GGA-PBEsol gives RbY2TlSe4 in P-6m2 an elastic constant C13 of 26.11 GPa, an elastic constant C33 of 74.83 GPa, an elastic constant C44 of 24.73 GPa, a Poisson's ratio (Hill average) of 0.259, a longitudinal speed of sound in a polycrystal of 3.599 km/s and a transverse speed of sound in a polycrystal of 2.052 km/s.
BLYP predicts that BaSrCa2Bi2O in I4mm has an elastic constant C13 of 17.73 GPa, an elastic constant C33 of 38.02 GPa, an elastic constant C44 of 19.18 GPa, a Poisson's ratio (Hill average) of 0.217, a longitudinal speed of sound in a polycrystal of 3.343 km/s and a transverse speed of sound in a polycrystal of 2.010 km/s.
HSE06 hybrid DFT predicts that MgY2SnN4 in #121 has an elastic constant C13 of 107.0 GPa, an elastic constant C33 of 136.4 GPa, an elastic constant C44 of 54.83 GPa, a Poisson's ratio (Hill average) of 0.355, a longitudinal speed of sound in a polycrystal of 5.916 km/s and a transverse speed of sound in a polycrystal of 2.808 km/s.
GGA-PBEsol gives Zr2Sn in #139 an elastic constant C13 of 82.93 GPa, an elastic constant C33 of 141.1 GPa, an elastic constant C44 of 73.45 GPa, a Drude plasma energy (mean over directions) of 2.962 eV, a Drude plasma energy (in the basal plane) of 2.581 eV and a Drude plasma energy (along c) of 3.604 eV.
GGA-PBEsol predicts that Au2GaSb in R-3m has an elastic constant C13 of 90.00 GPa, an elastic constant C33 of 96.33 GPa, an elastic constant C44 of 37.99 GPa, a Drude plasma energy (mean over directions) of 8.883 eV, a Drude plasma energy (in the basal plane) of 8.377 eV and a Drude plasma energy (along c) of 9.817 eV.
HSE06 hybrid DFT gives Zn2SnS4 in #82 an elastic constant C13 of 28.06 GPa, an elastic constant C33 of 60.24 GPa, an elastic constant C44 of 32.09 GPa, a Poisson's ratio (Hill average) of 0.247, a longitudinal speed of sound in a polycrystal of 4.319 km/s and a transverse speed of sound in a polycrystal of 2.503 km/s.
GGA-PBEsol predicts that IrSb in #194 has an elastic constant C13 of 118.2 GPa, an elastic constant C33 of 356.6 GPa, an elastic constant C44 of 77.08 GPa, a Poisson's ratio (Hill average) of 0.338, a longitudinal speed of sound in a polycrystal of 4.465 km/s and a transverse speed of sound in a polycrystal of 2.209 km/s.
GGA-PBEsol gives LaCuGa2 in #166 an elastic constant C13 of 50.45 GPa, an elastic constant C33 of 117.0 GPa, an elastic constant C44 of 53.15 GPa, a Poisson's ratio (Hill average) of 0.264, a longitudinal speed of sound in a polycrystal of 4.490 km/s and a transverse speed of sound in a polycrystal of 2.542 km/s.